α-quartz SiO2(0001) with 9.7 geminal OH groups per nm², etch step (*O)2Si(OH)2 + HF(g) → (*O)SiF(OH)2 + *OH (HF breaking the Si-O back bond), 1.44 nm^2 surface supercell; r2SCAN+rVV10; silicon-fluorine distance in the transition-state geometry, for the bond that forms 1.89 angstrom; oxygen-hydrogen distance in the transition-state geometry, for the bond that forms 1.06 angstrom; F-H separation at the saddle point (bond broken in the reaction) 1.33 angstrom; Si-O separation at the saddle point (bond broken in the reaction) 1.79 angstrom; lower bound on the imaginary frequency of the first-order saddle point 310 cm^-1